Calculated properties

We ran mBJ on orthorhombic AlHg$_{2}$CsS$_{4}$ (#20) and found that its calculated E$_{g}$^dir − E$_{g}$ (mBJ) is 0.26 eV.
We ran DFT-r2SCAN on triclinic Hf$_{3}$Lu$_{2}$Ca$_{3}$O$_{12}$ (#1) and found that its cell volume per atom is 12.8 Å3/atom.
We ran DFT-PBE on TbCuGa (Pnma) and found that its elastic shear modulus is 43.3 GPa and its Young's modulus is 110 GPa.
When MgFe2SnS6 (P-3m1) is calculated with DFT-r2SCAN, the formation enthalpy is -0.69 eV/atom.
When ν-SmBO$_{3}$ is calculated with DFT-PBE, the calculated density is 5.68 g/cc and the energy relative to competing phases is 12 meV/atom.
We ran DFT-r2SCAN on rhombohedral AuAgF$_{6}$ (#148) and found that its formation enthalpy is -1.20 eV/atom.
We ran DFT-r2SCAN on LaNI (C2/m) and found that its calculated density is 5.61 g/cc, its energy relative to competing phases is 56 meV/atom and its cohesive energy E$_{c}$ is 4.87 eV/atom.
We ran HSEsol on trigonal Mg$_{5}$BaSb$_{4}$ (#156) and found that its cell volume per atom is 30.6 Å3/atom.
We ran DFT-r2SCAN on V2Ni3Ge (P63/mmc) and found that its total magnetic moment per atom is 0.67 Bohr magnetons per atom.
When cubic BiAuCaBa (#216) (nonmagnetic calculation) is calculated with r²SCAN+rVV10, the calculated density is 7.74 g/cc and the cohesive energy E$_{c}$ is 3.62 eV/atom.
When tetragonal FeNa$_{2}$GeS$_{4}$ (#121) is calculated with DFT-r2SCAN, the total magnetic moment per atom is 0.00 Bohr magnetons per atom.
We ran r²SCAN+rVV10 on triclinic K$_{2}$MgCr$_{2}$O$_{8}$·2H$_{2}$O (#2) and found that its calculated smallest valence-to-conduction band separation at the same k-point is 3.20 eV.
We ran DFT-PBE on monoclinic Ta$_{2}$Zr$_{3}$Ni$_{2}$O$_{13}$ (#8) and found that its calculated density is 5.96 g/cc, its energy relative to competing phases is 98 meV/atom, its cohesive energy E$_{c}$ is 6.85 eV/atom and its density of states at the Fermi level is 0.09 per eV per atom.
We ran G₀W₀@r²SCAN (with r²SCAN's spin-orbit coupling added) on orthorhombic LiBa$_{2}$HF$_{6}$ (#38) and found that its calculated direct bandgap E$_{g}$,dir (G0W0 with SOC) is 10.43 eV and its calculated energy of the minimum direct gap above E$_{g}$ in G₀W₀ with SO coupling is 0.00 eV.
When cubic In$_{2}$LuLi (#225) is calculated with DFT-PBE, the cell volume per atom is 23.2 Å3/atom.
We ran DFT-r2SCAN on BaSrMn2As4 (Pmn21) and found that its formation enthalpy is -0.95 eV/atom.